First-principles data

r²SCAN+rVV10 run on sylvanite (AgAuTe4) finished: energy width of the hyperbolic regime = 0.00 eV, chroma C* = 5, L* = 79.4, a* = -3, CIELAB b* = 4, solar absorptance of a flat surface = 45 %
r²SCAN+rVV10 run on tetragonal Tl2Hg5Te8 (space group I-4m2, #119) finished: shear modulus = 12 GPa, elastic modulus = 32 GPa
DFT-r2SCAN run on tetragonal MnPd12Bi3 (space group P4/mmm, #123) finished: calculated energy band gap = 0.00 eV
linear response in r²SCAN run on tetragonal Tm2Ni2In (space group P4/mbm, #127) finished: EPC constant λ = 0.35
DFT-r2SCAN run on hexagonal LaTeF (space group P6_3/mmc, #194) finished: lattice contribution to the thermal conductivity along a at room temperature (Boltzmann transport, r2SCAN functional) = 4.34 W/m-K, lattice thermal conductivity along the b axis at room temperature (BTE, r2SCAN) = 4.34 W/m-K, lattice thermal conductivity along the c axis at room temperature (BTE, r2SCAN) = 5.29 W/m-K, thermal-conductivity-weighted median phonon mean free path at room temperature from r2SCAN BTE calculations = 19.6 nm, Tr(κ_L)/3 of the isotopically pure material at room temperature (BTE, r2SCAN functional) = 4.76 W/m-K, four-phonon scattering rate of heat-carrying phonons normalized to their total rate at room temperature (Boltzmann equation, r2SCAN functional) = 13.7 %
DFT-r2SCAN run on Ba3InO (space group Imma) finished: calculated energy band gap = 0.00 eV
Boltzmann equation in PET-MAD, on a structure that the potential relaxed and DFT didn't run on pekovite (SrSi2B2O8), temperature: 300 finished: phonon mean free path at 50% cumulative lattice thermal conductivity at room temperature (BTE, machine-learning potential) = 19.5 nm, κ_lat (a axis, 300 K, MLIP-BTE) = 3.49 W/m-K, phononic thermal conductivity κ_ph parallel to the crystallographic b axis at room temperature from the BTE with a machine learning potential (MLP) = 5.55 W/m-K
DFT-r2SCAN run on tetragonal In3AlP4 (space group I-42m, #121), temperature: 300 finished: lattice contribution to the thermal conductivity at room temperature, maximized over direction (Boltzmann equation, r2SCAN functional) = 35.67 W/m-K, Tr(κ_L)/3 of the isotopically pure material at room temperature (BTE, r2SCAN functional) = 35.23 W/m-K, four-phonon scattering rate of heat-carrying phonons normalized to their total rate at room temperature (Boltzmann equation, r2SCAN functional) = 15.5 %, thermal-conductivity-weighted median phonon mean free path at room temperature from r2SCAN BTE calculations = 575.3 nm, lattice contribution to the thermal conductivity along a at room temperature (Boltzmann transport, r2SCAN functional) = 35.67 W/m-K, lattice thermal conductivity along the b axis at room temperature (BTE, r2SCAN) = 35.67 W/m-K
DFT-HSE06 run on cubic Cd4OSe3 (space group P-43m, #215) finished: net spin moment = 0.00 Bohr magnetons per atom
DFT-r2SCAN run on hexagonal Li2ZnSi (space group P6_3/mmc, #194) finished: crystallographic density D_x = 2.85 g/cm^3, formation energy with respect to competing phases = -46 meV atom⁻¹, cohesion energy = 2.64 eV/atom, N(E_F) = 0.09 per eV per atom
Boltzmann equation in r²SCAN+rVV10 run on monoclinic Cd4SiSe6 (space group Cc, #9) finished: fraction of the phonon thermal conductivity carried by interband tunneling at room temperature (r2SCAN BTE) = 14.50 %, lattice thermal conductivity anisotropy κ_max/κ_min at room temperature (dispersion-corrected r2SCAN) = 1.31, κ_lat along the lowest-conductivity axis (T = 300 K, r2SCAN+rVV10) = 0.83 W/m-K, average frequency-normalised phonon broadening at room temperature from r2SCAN including dispersion interactions = 3.0 %, orientation-averaged phonon thermal conductivity at room temperature from r²SCAN Boltzmann transport calculations = 0.96 W/m-K
r²SCAN+U+rVV10 run on orthorhombic MnVO4 (space group Imma, #74) finished: crystallographic density D_x = 4.53 g/cm^3, formation energy with respect to competing phases = 3 meV atom⁻¹